Simulation summary

hexagonal Sc₂Al (101̄0) surface (space group P6₃/mmc, no. 194), 8.4 Å thick; MACE-MPA-0 (machine-learned potential); surface formation energy 1.40 J/m^2
body-centered cubic Au (1 1 1) surface, 8.4 Å thick; PBEsol; surface formation energy 1.22 J/m^2; vs experiment: Au (fcc, Fm-3m): mean surface energy 1.4 J/m² (solid surface tension)